DFT results

When the aqueous cleavage of the Si-O bond of Si(OH)F2-OSiH3 (a cluster model of SiO2) by H2SO4 (3 further explicit waters, etchant at 1 mol/L, its parts already together, associative path) is calculated with r2SCAN-D4/SMD//B3LYP-D4 (remark: this method missed its lab check), the Gibbs energy barrier at 25 °C (largest rise from the reactants or any minimum reached first) is 67.8 kJ/mol and the log10 of the Eyring rate per bond in s⁻¹ (25 °C, 1 mol/L of preassociated etchant) is 0.9.
We ran LC-ωPBE-D3(BJ)/SMD//B3LYP-D4 on the aqueous cleavage of the Sn-O bond of Sn(OH)3-OGa(OH)2(H2O) (a cluster model of an oxide of In, Ga, Zn or Sn, such as IGZO or ITO) by HCl (3 further explicit waters, etchant at 1 mol/L, its parts already together, an alternative to the lowest path found, a path on which the metal first binds the new group) (remark: this method missed its lab check; the metal has fewer neighbors than in many solids, so may react far more easily than its film; the metal may hold too few waters; ωB97M-V's barriers on metals are below measured ones; forms with a further bridge, which can be much lower, were left out) and found that its Gibbs energy barrier at 25 °C (largest rise from the reactants or any minimum reached first) is 48.8 kJ/mol.
We ran ωB97M-V/C-PCM//B3LYP-D4 on aqueous-phase Si–N bond cleavage by H2O in the silicon nitride model cluster Si(NH2)2F-NHSiH3 (6 further explicit waters, in pure water, associative path) (remark: this method missed its lab check; ωB97M-V's Si-N barriers are far below those from measured etch rates) and found that its Gibbs energy barrier at 25 °C (largest rise from the reactants or any minimum reached first) is 65.1 kJ/mol and its log10 of the Eyring rate per bond in s⁻¹ (25 °C, in pure water) is 1.4.
We ran r2SCAN-D4/SMD//B3LYP-D4 on the aqueous cleavage of the Si-N bond of Si(NHSiH3)2(OH)-NHSiH3 (a cluster model of silicon nitride) by water (helped by NH4⁺) (3 further explicit waters, etchant at 1 mol/L, an alternative to the lowest path found, associative path) (remark: this method missed its lab check; ωB97M-V's Si-N barriers are far below those from measured etch rates) and found that its Gibbs energy barrier at 25 °C (largest rise from the reactants or any minimum reached first) is 94.6 kJ/mol.
When the aqueous cleavage of the Al-O bond of [Al(OH)3-OSi(OH)3]⁻ (a cluster model of a silicate of Al) by water (3 further explicit waters, in pure water, hydrolysis) is calculated with ωB97M-V/C-PCM//B3LYP-D4 (remark: this method missed its lab check; the metal has fewer neighbors than in many solids, so may react far more easily than its film; the metal may hold too few waters; ωB97M-V's barriers on metals are below measured ones; forms with a further bridge, which can be much lower, were left out), the Gibbs energy barrier at 25 °C (largest rise from the reactants or any minimum reached first) is 70.0 kJ/mol and the log10 of the Eyring rate per bond in s⁻¹ (25 °C, in pure water) is 0.5.
When the aqueous oxidation of the Si-H bond of Si(SiH3)2F-H (a cluster model of silicon) by H2O2 with HF (3 further explicit waters, etchant at 1 mol/L, its parts already together, one-step oxidation) is calculated with DLPNO-CCSD(T)/CBS//B3LYP-D4 plus ωB97M-V/SMD solvation (remark: this method missed its lab check), the Gibbs energy barrier at 25 °C (largest rise from the reactants or any minimum reached first) is 107.0 kJ/mol and the log10 of the Eyring rate per bond in s⁻¹ (25 °C, 1 mol/L of preassociated etchant) is -6.0.
When the B-O bond-breaking reaction in wet etching of borosilicate glass (modeled as a B(OH)2-OSi(OH)3 cluster) by aqueous H2PO4⁻ (3 further explicit waters, etchant at 1 mol/L, associative path) is calculated with ωB97M-V/C-PCM//B3LYP-D4 (remark: this method missed its lab check), the Gibbs energy barrier at 25 °C (largest rise from the reactants or any minimum reached first) is 43.5 kJ/mol and the log10 of the Eyring rate per bond in s⁻¹ (25 °C, 1 mol/L of etchant) is 5.2.
We ran ωB97M-V/C-PCM//B3LYP-D4 on the aqueous cleavage of the Si-N bond of Si(NH2)3-NH2 (a cluster model of silicon nitride) by HF with acetic acid (3 further explicit waters, etchant at 1 mol/L, its parts already together, associative path) (remark: this method missed its lab check; ωB97M-V's Si-N barriers are far below those from measured etch rates) and found that its Gibbs energy barrier at 25 °C (largest rise from the reactants or any minimum reached first, even off the path) is 42.0 kJ/mol and its log10 of the Eyring rate per bond in s⁻¹ (25 °C, 1 mol/L of preassociated etchant) is 5.4.